Simulation summary

YRu3Ni2 intermetallic in P6/mmm was studied in PET-OMat-S (machine-learned potential), where its volume per atom equals 15.6 Å³/atom.